Computed values

r2SCAN+rVV10 run on LiAl(NH2)4 (P21/c) finished: mean Bader charge on lithium atoms = 0.89 e, mean Bader charge on aluminum atoms = 2.50 e, mean Bader charge on nitrogen atoms = -1.55 e, mean Bader charge on hydrogen atoms = 0.35 e
r²SCAN run on yttrium iridium boride YIrB4 (I4/mmm, #139) finished: mean Bader charge on yttrium atoms = 1.93 e, mean Bader charge on iridium atoms = -0.71 e, mean Bader charge on boron atoms = -0.31 e
r²SCAN run on FLa2O5Sb (P2_1/c, #14) finished: mean Bader charge on lanthanum atoms = 2.24 e, mean Bader charge on antimony atoms = 3.02 e, mean Bader charge on oxygen atoms = -1.34 e, mean Bader charge on fluorine atoms = -0.82 e
r²SCAN run on Mg4GaBi2 intermetallic (P1, #1) finished: mean Bader charge on magnesium atoms = 1.47 e, mean Bader charge on gallium atoms = -2.47 e, mean Bader charge on bismuth atoms = -1.71 e
r2SCAN+U run on Na2VO(P2O7) (P21/c) finished: mean Bader charge on sodium atoms = 0.90 e, mean Bader charge on vanadium atoms = 2.22 e, mean Bader charge on phosphorus atoms = 3.88 e, mean Bader charge on oxygen atoms = -1.47 e
r²SCAN run on Ti3AuC (Pm-3m) finished: mean Bader charge on titanium atoms = 1.53 e, mean Bader charge on gold atoms = -2.34 e, mean Bader charge on carbon atoms = -2.24 e
r²SCAN run on Ca3MgPd3 intermetallic (Cmcm, #63) finished: mean Bader charge on calcium atoms = 1.33 e, mean Bader charge on magnesium atoms = 1.29 e, mean Bader charge on palladium atoms = -1.76 e
r2SCAN+rVV10 run on C4H7N7O4 (P-1, #2) finished: mean Bader charge on carbon atoms = 1.04 e, mean Bader charge on hydrogen atoms = 0.22 e, mean Bader charge on oxygen atoms = -0.50 e, mean Bader charge on nitrogen atoms = -0.53 e